When P substituting for Ni at the (101) twin boundary in MnP-type NiSi (one solute atom per 1.01 nm²) is calculated with RPBE (remark: not checked against measurements; the fracture surfaces are metastable), the Rice-Wang change in the work of separation per solute atom (negative if embrittling) (solute at its most stable site on either fracture surface) is -1.49 eV.
We ran HSE06 ΔSCF on r2SCAN+rVV10 geometries on an N atom (bonded to 3 C) of gaseous ethyldimethylamine (NEtMe2) (gas phase, single molecule) and found that its core-level N 1s binding energy (from the vacuum level, calibrated to one measured line) is 404.59 eV and its core-level N 1s binding-energy shift (relative to N bonded to 3 H in gaseous NH3) is -0.93 eV.